Calculated properties

[PET-OMat-S+D3(BJ) (machine-learned potential)] yttrium scandium nitride (YSc2N3) (space group P-3m1, #164), +2% uniaxial deformation along [0001], cell otherwise fixed: total energy per atom referenced to zero strain = 5.761 meV atom⁻¹, σ (uniaxial, tension positive) = 7.522 GPa
[PET-OMat-S+D3(BJ) (machine-learned potential)] In3GaSe3S (space group P3m1), -1.2% biaxial strain in the (0001) plane: total energy per atom referenced to zero strain = 2.286 meV atom⁻¹, average in-plane stress (tensile positive) = -1.143 GPa
[PBEsol] hafnium zirconium titanium sulfide (HfZrTi2S8) (space group Pm, #6), ε_biax = -3.6% in the (001) plane: total energy per atom referenced to zero strain = 21.90 meV atom⁻¹, average in-plane stress (tensile positive) = -5.371 GPa
[MACE-MPA-0 (machine-learned potential)] SrCo2As2 (space group I4/mmm), +4.5% shear strain between [001] and [110]: total energy per atom referenced to zero strain = 3.420 meV atom⁻¹, τ = 1.336 GPa